First-principles data

According to WC, wurtzite indium nitride (P6₃mc, #186) has a lowest q = 0 optical phonon frequency ν_opt (minus sign if imaginary) of 83.28 cm⁻¹.
At the DFT-PBEsol level, Na3As-type sodium antimonide shows a lowest q = 0 optical phonon frequency ν_opt (minus sign if imaginary) of 46.50 cm⁻¹.
At the DFT-PBEsol level, ordered GeS₀.₅Te₀.₅ (Pm, #6) shows a lowest q = 0 optical phonon frequency ν_opt (minus sign if imaginary) of 58.76 cm⁻¹.
According to PBEsol+D3, CaCdZnS3 (P3m1) has a lowest q = 0 optical phonon frequency ν_opt (minus sign if imaginary) of 12.15 cm⁻¹.
According to PET-MAD-S 1.6 (machine-learned potential), Zr2NbV2Re (C2/m) has a lowest q = 0 optical phonon frequency ν_opt (minus sign if imaginary) of 128.3 cm⁻¹.
According to PET-OMat-S (machine-learned potential), a 2D form of NiCl₂ (nickel chloride) has a lowest q = 0 optical phonon frequency ν_opt (minus sign if imaginary) of 157.9 cm⁻¹.
According to MACE-MPA-0 (machine-learned potential), a 2D form of BiInS₃ has a lowest q = 0 optical phonon frequency ν_opt (minus sign if imaginary) of 28.78 cm⁻¹.
At the DFT-PBE level, rhombohedral KNbO3 (R3m) (+1.6% biaxial strain in the (0001) plane, other dimensions held) shows a lowest q = 0 optical phonon frequency ν_opt (minus sign if imaginary) of 158.4 cm⁻¹.
At the DFT-PBEsol level, CsKCl2 (R-3m) (+1% biaxial strain in the (0001) plane, other dimensions held) shows a lowest q = 0 optical phonon frequency ν_opt (minus sign if imaginary) of 65.96 cm⁻¹, a mean clamped-ion dielectric constant of 2.447, a directionally averaged long-wavelength refractive index of 1.564 and an optical birefringence (extraordinary minus ordinary) of 0.003.
At the DFT-PBE level, fluorite calcium fluoride (+2% (001) biaxial strain, out-of-plane dimension fixed) shows a lowest q = 0 optical phonon frequency ν_opt (minus sign if imaginary) of 203.1 cm⁻¹.
According to GFN1-xTB (tight binding), ordered W₀.₂₅Mo₀.₇₅S₂ (Imm2, #44) (remark: doubtful: it relaxed to a cell whose proportions differ from the given one's by over 8%) has a lowest q = 0 optical phonon frequency ν_opt (minus sign if imaginary) of 21.69 cm⁻¹.
According to DFT-PBE, RbN₂ (I4/mmm, #139) has a lowest q = 0 optical phonon frequency ν_opt (minus sign if imaginary) of 154.9 cm⁻¹.